At the r2SCAN level, a tetragonal CuInMg4(321) slab (I422) shows a surface energy σ of 0.74 J/m².

According to r2SCAN, trigonal C3HfZr2 (P-3m1) has an average volume per atom of 12.9 Å³ per atom.

At the r2SCAN level, Sr2PtGa (R3m) shows an average volume per atom of 34.0 Å³ per atom.

At the Boltzmann equation in r2SCAN level, Ce6PaO12 (R-3) shows a fractional contribution of intermode tunnelling to κph at T = 300 K from the phonon Boltzmann equation in r2SCAN of 7.94 % and a mean fractional phonon linewidth ⟨Γ/ω⟩ at T = 300 K from r²SCAN of 1.9 %.

According to Boltzmann equation in r2SCAN, monoclinic ordered In0.25Al0.75N (Cm) has a fractional contribution of intermode tunnelling to κph at T = 300 K from the phonon Boltzmann equation in r2SCAN of 0.00 %, a ratio of maximum to minimum directional lattice thermal conductivity at 300 K from the Boltzmann transport equation with the r2SCAN functional of 1.58, a smallest eigenvalue of the κL tensor at 300 K (r2SCAN-BTE) of 69.33 W/mK, a mean fractional phonon linewidth ⟨Γ/ω⟩ at T = 300 K from r²SCAN of 0.3 % and an average κL at 300 K (BTE, r2SCAN) of 85.35 W/mK.

According to r2SCAN+rVV10, triclinic IS4V (P-1) has a net spin moment of 0.00 μB/atom.

At the r2SCAN level, a hexagonal CoRu3(10-10) slab (P6_3/mmc) shows a work function of 4.85 eV.

According to r2SCAN+rVV10, a monoclinic Bi4Ca3Sr2(11-1) slab (P2_1/c) has a surface energy σ of 0.71 J/m².

At the r2SCAN level, Mg6Rh5Au (Cmmm) shows an E_f of -0.52 eV/atom.

According to r2SCAN, cubic CdLu2O4 (Fd-3m) has a phonon thermal conductivity κph in the direction where it is highest, from the Boltzmann equation with r2SCAN at 300 K of 12.14 W/mK.

According to Boltzmann equation in r2SCAN+U, Fe2O(PO4) (C2/c) has a wave-like tunneling fraction of the lattice thermal conductivity at 300 K from the Boltzmann transport equation with r2SCAN+U of 15.75 % and a r2SCAN+U average phonon linewidth-to-frequency ratio at 300 K of 3.0 %.

At the a learned potential level, orthorhombic GeSr4Zn3 (Pmm2) (pair: Ge Zn) shows a ML-potential energy change for the most favourable interchange of two atoms (ML-relaxed cells, not DFT-relaxed) of -0.06 eV and a lowest alternative site-ordering energy with the crystal as zero, by MLIP on cells optimised with the MLIP and not DFT (smallest cells, or any cell when clearly below zero) of -13 meV/atom.